Computed values

When a sheet of HfTe2 (R-3m) (1 layer) is calculated with LDA, the density of states within about 0.2 eV of the Fermi energy is 0.284 states/eV per atom.